r2SCAN+SOC gives holes in Mg4CdS5 [I-4m2] a thermopower at 300 K for a doping level of 1e+18 cm⁻³ of 671 uV/K, a thermopower at 300 K for a doping level of 1e+19 cm⁻³ of 473 uV/K, a thermopower at 300 K for a doping level of 1e+20 cm⁻³ of 278 uV/K and a thermopower at 300 K for a doping level of 1e+21 cm⁻³ of 95 uV/K.
r2SCAN+SOC gives electron carriers in orthorhombic BaUSi₂O₈ [Cmcm, no. 63] (remark: The electrons are so heavy that they may hop rather than move in bands, which the calculation assumes) a thermopower at 300 K for a doping level of 1e+18 cm⁻³ of -792 uV/K, a thermopower at 300 K for a doping level of 1e+19 cm⁻³ of -594 uV/K, a thermopower at 300 K for a doping level of 1e+20 cm⁻³ of -394 uV/K and a thermopower at 300 K for a doping level of 1e+21 cm⁻³ of -189 uV/K.
r2SCAN+SOC predicts that electron carriers in sulvanite-type copper vanadium telluride [P-43m, no. 215] (remark: The undoped crystal's own electrons and holes change the coefficient by 10 μV/K or more up to 10¹⁹ per cm³ at 600 K and up to 10²⁰ at 900 K, and the second set's often at heavier doping and lower temperature too. Those values, of which some even have their sign reversed, hang on the gap, and on giving electrons and holes the same relaxation time. r2SCAN usually makes a gap too narrow. HSE06 gives these bands a gap of 1.00 eV) has a thermopower at 300 K for a doping level of 1e+18 cm⁻³ of -734 uV/K, a thermopower at 300 K for a doping level of 1e+19 cm⁻³ of -536 uV/K, a thermopower at 300 K for a doping level of 1e+20 cm⁻³ of -340 uV/K and a thermopower at 300 K for a doping level of 1e+21 cm⁻³ of -157 uV/K.
r2SCAN+SOC predicts that free holes in defect chalcopyrite mercury gallium telluride [I-4, no. 82] (remark: The undoped crystal's own electrons and holes change the coefficient by 10 μV/K or more up to 10¹⁸ per cm³ at 900 K, and the second set's often at heavier doping and lower temperature too. Those values hang on the gap, and on giving electrons and holes the same relaxation time. r2SCAN usually makes a gap too narrow. HSE06 gives these bands a gap of 1.25 eV) has a thermopower at 300 K for a doping level of 1e+18 cm⁻³ of 338 uV/K, a thermopower at 300 K for a doping level of 1e+19 cm⁻³ of 178 uV/K, a thermopower at 300 K for a doping level of 1e+20 cm⁻³ of 102 uV/K and a thermopower at 300 K for a doping level of 1e+21 cm⁻³ of 38 uV/K.